HSEsol run on Mo3Ta2 (No. 166), neutral Ta vacancy, 35-atom cell finished: density of states within about 0.4 eV of the Fermi level = 0.515 states/eV per atom
r2SCAN+SOC run on Ag3BiSe4 (No. 31), As at the Se position (site 1 of 3), 1 in 16 finished: density of states within about 0.4 eV of the Fermi level = 0.533 states/eV per atom
HSE06 run on C4TaWZr2 (No. 10), neutral C vacancy (next to 1 Ta, 2 W and 3 Zr), 32-atom cell finished: density of states within about 0.4 eV of the Fermi level = 0.207 states/eV per atom
r2SCAN+rVV10 run on Ir3MoZr4 (No. 139) finished: density of states within about 0.4 eV of the Fermi level = 0.441 states/eV per atom